Calculated properties

Compound  Symmetry  System  Functional  DOS within ~0.2 eV of EF [states/eV per atom]
MgCdPt2In2  P-4m2  -2% biaxial strain in the (001) plane  LDA  0.406